Simulation summary

Task: estimate the transition-state theory on r2SCAN+rVV10 result for HfCl4 adsorbed on a full inhibitor layer of (tert-butyl)(dimethylamino)dimethylsilane (bound by SiMe2(tBu)(NMe2) → SiC8H20N* + ½ H2; 2.0 per nm²), less one molecule per cell, on bare W(110) (1.48 nm² cell) (remark: not checked against measurements; with estimated vibrations).
Answer: Arrhenius activation energy of molecular desorption at 250 °C 3.35 eV, base-10 logarithm of the Arrhenius A factor for non-dissociative desorption in s⁻¹ at 250 °C 18.3, log10[k_des,mol (s⁻¹)] at 150 °C -21.6, log10[k_des,mol (s⁻¹)] at 250 °C -14.0 and log10[k_des,mol (s⁻¹)] at 350 °C -8.8

Q: What does transition-state theory on rev-vdW-DF2//r2SCAN+rVV10 give for RuO4 adsorbed on a full inhibitor layer of methanesulfonic acid (bound by MeSO3H → CH3SO3* + ½ H2; 5.6 per nm²) on bare TiN(100) surface (supercell area of 1.78 nm²) (remark: not checked against measurements; its electronic state is in doubt; the adsorbed precursor is ionized, so this holds only at about one per cell; with estimated vibrations)?
A: The Arrhenius activation energy of molecular desorption at 250 °C is 0.48 eV, the log10[k_des,mol (s⁻¹)] at 150 °C is 9.6, the log10[k_des,mol (s⁻¹)] at 250 °C is 10.7 and the log10[k_des,mol (s⁻¹)] at 350 °C is 11.5.